Simulation summary

Calculations on the initial uptake of HfCl4 after the inhibitor butyl(dimethylamino)dimethylsilane (100 Pa; a layer with a one-molecule gap in each cell wherever it stays) on bare W(110) versus amorphous SiO2 with 4.1 OH per nm² (precursor at 10 Pa) with transition-state theory on rev-vdW-DF2//r2SCAN+rVV10 (no better than guessing on published processes) (remark: this method missed its lab check on sticking probabilities; first steps on ideal surfaces, not a film's selectivity; one patch of a glass that a learned potential made; the slab has a lower form; this approach missed its lab check on selectivity; uptake on SiO2 may be too high; uptake on W(110) is rough) yield a decadic logarithm of the uptake rate ratio r(W(110))/r(SiO2) at 150 °C of -0.2, a decadic logarithm of the uptake rate ratio r(W(110))/r(SiO2) at 250 °C of -0.1 and a decadic logarithm of the uptake rate ratio r(W(110))/r(SiO2) at 350 °C of 0.0.